Pt5ZnAs in P4/mmm, Al atom occupying an As lattice site, 1 in 4 by MS0 → D(E) averaged from about 0.4 eV below to about 0.4 eV above E_F 0.550 states/eV per atom
IrNi3 in P4/mmm by PBEsol+DMFT → largest long-lived d-shell local moment in the paramagnetic state 0.350 μB, instantaneous d-shell moment (maximum over sites) 1.056 μB, quasiparticle mass renormalization 1.812
HfTiMo2N4(010) in C2/m, 5.8 Å film by PET-OMat-S (machine-learned potential) → surface formation energy 1.54 J/m²
CrGaS3 in Cmc21 by HSE06 → calculated bandgap 1.97 eV